Computed values

Crystal; System; Method; Remark; Result
the gas-phase protolysis SiH2Cl2 + CH3C(O)OH → SiHCl2OC(CH3)(O) + H2; -; ωB97M-V//ωB97X-D3(BJ); this method missed its lab check on activation energies; enthalpic barrier at 298 K from infinitely separated reactants along the singlet reaction path 74.9 kJ/mol
gas-phase abstraction W((CH3)3CN)2(N(CH3)2)2 + OH → W(CH3C(CH2)(CH3)N)((CH3)3CN)(N(CH3)2)2 + H2O; -; PW6B95-D3(BJ)//ωB97X-D3(BJ); the same calculation in ωB97M-V missed its lab check on activation energies; 298 K activation enthalpy for the doublet channel measured from the separated-reactant asymptote -23.0 kJ/mol
gas-phase Zr(N(CH3)2)4 + CH3OH → Zr(N(CH3)2)3(CH3O) + HN(CH3)2; -; r2SCAN-D4//ωB97X-D3(BJ); the same calculation in ωB97M-V missed its lab check on activation energies; enthalpic barrier at 298 K from infinitely separated reactants along the singlet reaction path -44.2 kJ/mol
gas-phase protolysis Ni(CH2CHCH2)Cp + CH3CH2OH → Ni(CH2CHCH2)(CH3CH2O) + CpH; -; PW6B95-D3(BJ)//ωB97X-D3(BJ); "the same calculation in ωB97M-V missed its lab check on activation energies; the saddle lies below the separated products"; enthalpic barrier at 298 K from infinitely separated reactants along the singlet reaction path 88.2 kJ/mol
oxidative addition Pt(CH3)2(CO)2(g) + CH3CH2I(g) → Pt(C2H5)(CH3)2I(CO)2(g); -; PBE0-D3(BJ)//ωB97X-D3(BJ); "the same calculation in ωB97M-V missed its lab check on activation energies; backside and radical paths weren't searched"; enthalpic barrier at 298 K from infinitely separated reactants along the singlet reaction path 190.4 kJ/mol
Ti(OH)3I + H2O → Ti(OH)4 + HI (gas-phase protonolysis); -; PW6B95-D3(BJ)//ωB97X-D3(BJ); "the same calculation in ωB97M-V missed its lab check on activation energies; the saddle lies below the separated products"; enthalpic barrier at 298 K from infinitely separated reactants along the singlet reaction path 14.1 kJ/mol
gas-phase ligand-exchange reaction SiCl3CH2CH3 + Zn(C2H5)2 → SiCl2(CH2CH3)2 + Zn(C2H5)Cl; -; PW6B95-D3(BJ)//ωB97X-D3(BJ); not checked against measurements; enthalpic barrier at 298 K from infinitely separated reactants along the singlet reaction path 79.9 kJ/mol
oxidative addition MoCl4(g) + H2S(g) → MoH(SH)Cl4(g); -; PBE0-D3(BJ)//ωB97X-D3(BJ); the same calculation in ωB97M-V missed its lab check on activation energies; Δ‡H at 298 K (triplet PES, referenced to separated reactants) 216.3 kJ/mol
the gas-phase protolysis MoO2(OH)Br + H2O → MoO2(OH)2 + HBr; -; ωB97M-V//ωB97X-D3(BJ); this method missed its lab check on activation energies; enthalpic barrier at 298 K from infinitely separated reactants along the singlet reaction path 43.2 kJ/mol
TiF4 + HBr → TiBrF3 + HF (gas-phase protonolysis); -; PBE0-D3(BJ)//ωB97X-D3(BJ); the same calculation in ωB97M-V missed its lab check on activation energies; enthalpic barrier at 298 K from infinitely separated reactants along the singlet reaction path 44.0 kJ/mol
Nb(NH2)Cl4 + NH3 → Nb(NH2)2Cl3 + HCl (gas-phase protonolysis); -; ωB97M-V//ωB97X-D3(BJ); "this method missed its lab check on activation energies; a lower saddle may exist"; enthalpic barrier at 298 K from infinitely separated reactants along the singlet reaction path 44.9 kJ/mol
gas-phase reaction CoCp2 + C6H5OH → Co(OC6H5)Cp + CpH; "second reactant: a molecular model of a phenolic hydroxyl; surface modeled: an oxidised carbon mask, or a resist"; PBE0-D3(BJ)//ωB97X-D3(BJ); "not checked against measurements; the saddle lies below the separated products"; enthalpy of activation at 298 K relative to the separated reactants on the quartet path 45.3 kJ/mol
the gas-phase protolysis SiH2IOCH3 + CH3OH → SiH2(OCH3)2 + HI; -; PBE0-D3(BJ)//ωB97X-D3(BJ); the same calculation in ωB97M-V missed its lab check on activation energies; enthalpic barrier at 298 K from infinitely separated reactants along the singlet reaction path 33.8 kJ/mol
gas-phase ligand-exchange reaction SiHF3 + SiH4 → SiH2F2 + SiH3F; -; CCSD(T)//ωB97X-D3(BJ); not checked against measurements; enthalpic barrier at 298 K from infinitely separated reactants along the singlet reaction path 187.8 kJ/mol
gas-phase abstraction Cu(CH3NC(CH3)NCH3) + O → Cu(CH3NC(CH2)NCH3) + OH; Me-amd: N,N'-dimethylacetamidinate; PBE0-D3(BJ)//ωB97X-D3(BJ); "the same calculation in ωB97M-V missed its lab check on activation energies; the saddle lies below the separated products"; Δ‡H at 298 K (triplet PES, referenced to separated reactants) -143.6 kJ/mol
gas-phase reaction MoH2Cp2 + SiF(OSiH3)3 → MoH2CpF + Si(OSiH3)3(cyclo[CHCHCHCHCH]); "second reactant: a molecular model of a fluoride; surface modeled: silica"; PBE0-D3(BJ)//ωB97X-D3(BJ); "not checked against measurements; the saddle lies below the separated products"; enthalpic barrier at 298 K from infinitely separated reactants along the singlet reaction path 190.8 kJ/mol
gas-phase reaction between TiF4 and GeH3 yielding TiF3 and GeH3F by abstraction; -; PW6B95-D3(BJ)//ωB97X-D3(BJ); the same calculation in ωB97M-V missed its lab check on activation energies; 298 K activation enthalpy for the doublet channel measured from the separated-reactant asymptote 28.7 kJ/mol
gas-phase ligand-exchange reaction TaH3Cl2 + SiH4 → TaH4Cl + SiH3Cl; -; PBE0-D3(BJ)//ωB97X-D3(BJ); "not checked against measurements; the saddle lies below the separated products"; enthalpic barrier at 298 K from infinitely separated reactants along the singlet reaction path 65.2 kJ/mol
gas-phase ligand-exchange reaction MoF6 + In(CH3)3 → Mo(CH3)F5 + In(CH3)2F; -; r2SCAN-D4//ωB97X-D3(BJ) (ωB97X-V for some structures); "not checked against measurements; the saddle lies below the separated products"; enthalpic barrier at 298 K from infinitely separated reactants along the singlet reaction path 14.8 kJ/mol
protonolysis reaction MoI4 + (CH3)3CNH2 → Mo((CH3)3CNH)I3 + HI in the gas phase; -; PW6B95-D3(BJ)//ωB97X-D3(BJ); the same calculation in ωB97M-V missed its lab check on activation energies; Δ‡H at 298 K (triplet PES, referenced to separated reactants) 45.9 kJ/mol
gas-phase protolysis Pt(CH3)3Cp + HCOOH → Pt(HCOO)(CH3)3 + CpH; -; PBE0-D3(BJ)//ωB97X-D3(BJ); "the same calculation in ωB97M-V missed its lab check on activation energies; part of the path wasn't followed, so the barrier may be higher"; enthalpic barrier at 298 K from infinitely separated reactants along the singlet reaction path 57.9 kJ/mol
gas-phase reaction between SiH3N(CH3)2 and NH2 yielding SiH3N(CH2)(CH3) and NH3 by abstraction; -; PW6B95-D3(BJ)//ωB97X-D3(BJ); the same calculation in ωB97M-V missed its lab check on activation energies; 298 K activation enthalpy for the doublet channel measured from the separated-reactant asymptote 3.9 kJ/mol
gas-phase oxidative addition Ru(cod)(CO)2 + SiH2Cl2 → Ru(SiH2Cl)(cod)Cl(CO)2; cod: 1,5-cyclooctadiene; PBE0-D3(BJ)//ωB97X-D3(BJ); the same calculation in ωB97M-V missed its lab check on activation energies; enthalpic barrier at 298 K from infinitely separated reactants along the singlet reaction path -12.2 kJ/mol
gas-phase protolysis Mo((CH3)3CN)2Cl2 + HI → Mo((CH3)3CN)2ClI + HCl; -; PBE0-D3(BJ)//ωB97X-D3(BJ); the same calculation in ωB97M-V missed its lab check on activation energies; enthalpic barrier at 298 K from infinitely separated reactants along the singlet reaction path 17.7 kJ/mol
gas-phase abstraction Cu(P(CH3)3)(acac) + OH → Cu(CH3C(O)CHC(CH2)O)(P(CH3)3) + H2O; acac: acetylacetonate; r2SCAN-D4//ωB97X-D3(BJ); the same calculation in ωB97M-V missed its lab check on activation energies; 298 K activation enthalpy for the doublet channel measured from the separated-reactant asymptote -37.9 kJ/mol
abstraction Ru(CH2CHCHCH2)(PhEt)(g) + O(g) → Ru(cyclo[C(CHCH3)CHCHCHCHCH])(CH2CHCHCH2)(g) + OH(g); PhEt: ethylbenzene; PBE0-D3(BJ)//ωB97X-D3(BJ) (ωB97X-V for some structures); "the same calculation in ωB97M-V missed its lab check on activation energies; the saddle lies below the separated products"; Δ‡H at 298 K (triplet PES, referenced to separated reactants) -139.3 kJ/mol
the gas-phase protolysis Cu(P(CH3)3)Cp + CH3OH → Cu(P(CH3)3)(CH3O) + CpH; -; r2SCAN-D4//ωB97X-D3(BJ); "the same calculation in ωB97M-V missed its lab check on activation energies; the saddle lies below the separated products"; enthalpic barrier at 298 K from infinitely separated reactants along the singlet reaction path 40.1 kJ/mol
reaction of VCl4 with SiH2Cl2 to form V(SiHCl2)Cl3 and HCl in the gas phase; -; ωB97M-V//ωB97X-D3(BJ); "not checked against measurements; spin-contaminated"; 298 K activation enthalpy for the doublet channel measured from the separated-reactant asymptote 157.4 kJ/mol
the gas-phase protolysis IrF6 + (CH3)2NNH2 → Ir(CH3N(CH3)NH)F5 + HF; -; ωB97M-V//ωB97X-D3(BJ); "this method missed its lab check on activation energies; strong spin-orbit coupling is left out"; enthalpy of activation at 298 K relative to the separated reactants on the quartet path -91.5 kJ/mol
gas-phase ligand-exchange reaction SnH(CH3)3 + AlH3 → SnH2(CH3)2 + AlH2(CH3); -; CCSD(T)//ωB97X-D3(BJ); "not checked against measurements; its basis overbinds saddles with such heavy atoms, so the barrier is probably too low"; enthalpic barrier at 298 K from infinitely separated reactants along the singlet reaction path 26.3 kJ/mol
gas-phase ligand-exchange reaction RuF5 + SiCl4 → RuClF4 + SiCl3F; -; PW6B95-D3(BJ)//ωB97X-D3(BJ); not checked against measurements; enthalpy of activation at 298 K relative to the separated reactants on the quartet path -36.1 kJ/mol
Ta(CH3O)Br4 + CH3OH → Ta(CH3O)2Br3 + HBr (gas-phase protonolysis); -; PBE0-D3(BJ)//ωB97X-D3(BJ); the same calculation in ωB97M-V missed its lab check on activation energies; enthalpic barrier at 298 K from infinitely separated reactants along the singlet reaction path -11.4 kJ/mol